ScWN3 (space group Pm) was studied in PET-MAD-S 1.6 (machine-learned potential), where its arithmetic mean of the Voigt and Reuss shear moduli equals 56.12 GPa, its modulus of elasticity (Hill average) equals 146.6 GPa, its Poisson's ratio (Voigt–Reuss–Hill average) equals 0.306, its aggregate compressional wave velocity V_P equals 5.547 km s⁻¹, its transverse acoustic velocity v_T in polycrystalline form equals 2.931 km s⁻¹ and its Θ_D (elastic) equals 407.0 K.
Within PET-OMat-S (machine-learned potential), TiPtCuIn (space group F-43m) is found to have an arithmetic mean of the Voigt and Reuss shear moduli of 28.81 GPa, a modulus of elasticity (Hill average) of 81.00 GPa, an elastic stiffness c11 of 150.4 GPa, an elastic stiffness c12 of 139.3 GPa, an elastic stiffness c44 of 71.60 GPa and a Poisson's ratio (Voigt–Reuss–Hill average) of 0.406.
Within PET-OMAD-S (machine-learned potential), AlB3P4 (space group Cm) is found to have an arithmetic mean of the Voigt and Reuss shear moduli of 87.57 GPa, a modulus of elasticity (Hill average) of 214.3 GPa, a highest phonon frequency at q = 0 for the cell used in the calculation of 722.9 cm-1, a ΔE_mix vs. P63mc BP and P63mc AlP of 227.4 meV atom⁻¹, a Poisson's ratio (Voigt–Reuss–Hill average) of 0.224 and a theoretical Vickers hardness (H_v, empirical model) of 13.22 GPa.
In7AlN4P4 (space group P3m1) was studied in GGA-PBEsol, where its arithmetic mean of the Voigt and Reuss shear moduli equals 29.62 GPa, its modulus of elasticity (Hill average) equals 79.95 GPa, its elastic stiffness c11 equals 119.0 GPa, its elastic stiffness c12 equals 71.04 GPa, its elastic stiffness c13 equals 64.73 GPa and its elastic stiffness c33 equals 164.9 GPa.
Within SevenNet-l3i5 (machine-learned potential), Ta4TiN5 (space group P-6m2) is found to have an arithmetic mean of the Voigt and Reuss shear moduli of 181.3 GPa, a modulus of elasticity (Hill average) of 456.5 GPa, an elastic stiffness c11 of 551.0 GPa, an elastic stiffness c12 of 229.9 GPa, an elastic stiffness c13 of 125.9 GPa and an elastic stiffness c33 of 779.3 GPa.
Within PET-OMAD-S (machine-learned potential), ordered Hf0.5Zr1.5Hg (space group P4mm) is found to have an arithmetic mean of the Voigt and Reuss shear moduli of 22.73 GPa, a modulus of elasticity (Hill average) of 63.57 GPa, an elastic stiffness c11 of 132.2 GPa, an elastic stiffness c12 of 84.49 GPa, an elastic stiffness c13 of 103.5 GPa and an elastic stiffness c33 of 103.1 GPa.
Within MACE-MPA-0 (machine-learned potential), TiRhNiAl (space group F-43m) is found to have an arithmetic mean of the Voigt and Reuss shear moduli of 35.91 GPa, a modulus of elasticity (Hill average) of 100.7 GPa, an elastic stiffness c11 of 181.0 GPa, an elastic stiffness c12 of 164.9 GPa, an elastic stiffness c44 of 85.04 GPa and a Poisson's ratio (Voigt–Reuss–Hill average) of 0.402.
Within SevenNet-l3i5 (machine-learned potential), ordered HgS0.2Se0.2Te0.6 (space group R3m) is found to have an arithmetic mean of the Voigt and Reuss shear moduli of 11.56 GPa, a modulus of elasticity (Hill average) of 31.35 GPa, an elastic stiffness c11 of 56.95 GPa, an elastic stiffness c12 of 28.54 GPa, an elastic stiffness c13 of 23.61 GPa and an elastic stiffness c33 of 61.20 GPa.
ZrPt2Cu (space group I4/mmm) was studied in EAM (force field) (remark: doubtful: it relaxed to a cell whose proportions differ from the given one's by over 8%), where its arithmetic mean of the Voigt and Reuss shear moduli equals 31.32 GPa, its modulus of elasticity (Hill average) equals 88.33 GPa, its elastic stiffness c11 equals 198.3 GPa, its elastic stiffness c12 equals 180.7 GPa, its elastic stiffness c13 equals 144.9 GPa and its elastic stiffness c33 equals 167.3 GPa.
Within PET-OMat-S (machine-learned potential), CdSiPBi (space group I212121) is found to have an arithmetic mean of the Voigt and Reuss shear moduli of 20.13 GPa, a modulus of elasticity (Hill average) of 52.81 GPa, a highest phonon frequency at q = 0 for the cell used in the calculation of 393.4 cm-1, a Poisson's ratio (Voigt–Reuss–Hill average) of 0.312, an aggregate compressional wave velocity V_P of 3.586 km s⁻¹ and a transverse acoustic velocity v_T in polycrystalline form of 1.876 km s⁻¹.
Ga3Al2N2As3 (space group I-4m2) was studied in GGA-PBEsol, where its arithmetic mean of the Voigt and Reuss shear moduli equals 49.20 GPa, its modulus of elasticity (Hill average) equals 126.6 GPa, its elastic stiffness c11 equals 168.7 GPa, its elastic stiffness c12 equals 60.60 GPa, its elastic stiffness c13 equals 76.73 GPa and its elastic stiffness c33 equals 128.8 GPa.
Within SevenNet-0 (machine-learned potential), Pb3SrTa2O9 (space group P63/m) is found to have an arithmetic mean of the Voigt and Reuss shear moduli of 21.56 GPa, a modulus of elasticity (Hill average) of 59.46 GPa, an elastic stiffness c11 of 129.7 GPa, an elastic stiffness c12 of 89.30 GPa, an elastic stiffness c13 of 56.43 GPa and an elastic stiffness c33 of 97.01 GPa.
Within PET-OMAD-S (machine-learned potential), GaAl5P3Sb3 (space group Pmm2) is found to have an arithmetic mean of the Voigt and Reuss shear moduli of 32.14 GPa, a modulus of elasticity (Hill average) of 82.52 GPa, a Poisson's ratio (Voigt–Reuss–Hill average) of 0.284, a theoretical Vickers hardness (H_v, empirical model) of 4.853 GPa, an aggregate compressional wave velocity V_P of 5.306 km s⁻¹ and a transverse acoustic velocity v_T in polycrystalline form of 2.915 km s⁻¹.
InSbTe2 (space group P4/mmm) was studied in GGA-PBEsol, where its arithmetic mean of the Voigt and Reuss shear moduli equals 18.03 GPa, its modulus of elasticity (Hill average) equals 48.51 GPa, its elastic stiffness c11 equals 74.58 GPa, its elastic stiffness c12 equals 57.25 GPa, its elastic stiffness c13 equals 24.17 GPa and its elastic stiffness c33 equals 109.1 GPa.
Within GGA-PBEsol, ordered Ca2Al0.5Ga1.5O5 (space group Fmm2) is found to have an arithmetic mean of the Voigt and Reuss shear moduli of 60.57 GPa, a modulus of elasticity (Hill average) of 157.5 GPa, a highest phonon frequency at q = 0 for the cell used in the calculation of 772.6 cm-1, a ΔE_mix vs. Fmmm Ca2Al2O5 and Fmmm Ca2Ga2O5 of 9.372 meV atom⁻¹, a Poisson's ratio (Voigt–Reuss–Hill average) of 0.300 and an aggregate compressional wave velocity V_P of 7.044 km s⁻¹.
Within GGA-PBEsol, Y2GeO5 (space group Cmc21) is found to have an arithmetic mean of the Voigt and Reuss shear moduli of 53.90 GPa, a modulus of elasticity (Hill average) of 135.0 GPa, a Poisson's ratio (Voigt–Reuss–Hill average) of 0.253, an aggregate compressional wave velocity V_P of 5.601 km s⁻¹ and a transverse acoustic velocity v_T in polycrystalline form of 3.223 km s⁻¹.
ordered Ba2Si0.5Ge0.5 (space group R-3m) was studied in PET-OMAD-S (machine-learned potential), where its arithmetic mean of the Voigt and Reuss shear moduli equals 9.65 GPa, its modulus of elasticity (Hill average) equals 24.26 GPa, its elastic stiffness c11 equals 29.55 GPa, its elastic stiffness c12 equals 8.38 GPa, its elastic stiffness c13 equals 13.01 GPa and its elastic stiffness c33 equals 22.27 GPa.
BaSr2Te3 (space group P-3m1) was studied in GGA-PBEsol, where its arithmetic mean of the Voigt and Reuss shear moduli equals 20.14 GPa, its modulus of elasticity (Hill average) equals 50.54 GPa, its elastic stiffness c11 equals 59.46 GPa, its elastic stiffness c12 equals 17.82 GPa and its elastic stiffness c13 equals 25.50 GPa.
Ta5NbC3 (space group Cm) was studied in PET-OMAD-S (machine-learned potential), where its arithmetic mean of the Voigt and Reuss shear moduli equals 134.0 GPa, its modulus of elasticity (Hill average) equals 342.7 GPa, its highest phonon frequency at q = 0 for the cell used in the calculation equals 689.2 cm-1, its ΔE_mix vs. P-31m Nb2C and P-31m Ta2C equals -2.655 meV atom⁻¹, its Poisson's ratio (Voigt–Reuss–Hill average) equals 0.279 and its aggregate compressional wave velocity V_P equals 5.596 km s⁻¹.
Sr2HgO2Br2 (space group C2/m) was studied in GGA-PBEsol, where its arithmetic mean of the Voigt and Reuss shear moduli equals 15.32 GPa, its modulus of elasticity (Hill average) equals 41.23 GPa, its Poisson's ratio (Voigt–Reuss–Hill average) equals 0.345, its aggregate compressional wave velocity V_P equals 3.318 km s⁻¹ and its transverse acoustic velocity v_T in polycrystalline form equals 1.613 km s⁻¹.
Within GGA-PBEsol, LuYO3 (space group P21/m) is found to have an arithmetic mean of the Voigt and Reuss shear moduli of 39.76 GPa, a modulus of elasticity (Hill average) of 102.7 GPa, a Poisson's ratio (Voigt–Reuss–Hill average) of 0.291, an aggregate compressional wave velocity V_P of 4.546 km s⁻¹ and a transverse acoustic velocity v_T in polycrystalline form of 2.466 km s⁻¹.
Within MACE-MPA-0+D3(BJ) (machine-learned potential), SrCaCdS3 (space group C2/c) is found to have an arithmetic mean of the Voigt and Reuss shear moduli of 31.13 GPa, a modulus of elasticity (Hill average) of 79.70 GPa, a Poisson's ratio (Voigt–Reuss–Hill average) of 0.280, an aggregate compressional wave velocity V_P of 5.025 km s⁻¹, a transverse acoustic velocity v_T in polycrystalline form of 2.777 km s⁻¹ and a Θ_D (elastic) of 323.7 K.
CaLaMg4As4 (space group C2/m) was studied in PET-MAD-S 1.6 (machine-learned potential), where its arithmetic mean of the Voigt and Reuss shear moduli equals 36.42 GPa, its modulus of elasticity (Hill average) equals 89.75 GPa, its highest phonon frequency at q = 0 for the cell used in the calculation equals 313.3 cm-1, its ΔE_mix vs. P-3m1 CaMg2As2 and P-3m1 LaMg2As2 equals -9.850 meV atom⁻¹, its Poisson's ratio (Voigt–Reuss–Hill average) equals 0.232 and its aggregate compressional wave velocity V_P equals 5.106 km s⁻¹.
BeCd4S2Se3 (space group Imm2) was studied in PET-OMat-S (machine-learned potential), where its arithmetic mean of the Voigt and Reuss shear moduli equals 19.33 GPa, its modulus of elasticity (Hill average) equals 51.64 GPa, its Poisson's ratio (Voigt–Reuss–Hill average) equals 0.336, its aggregate compressional wave velocity V_P equals 3.979 km s⁻¹, its transverse acoustic velocity v_T in polycrystalline form equals 1.978 km s⁻¹ and its Θ_D (elastic) equals 224.4 K.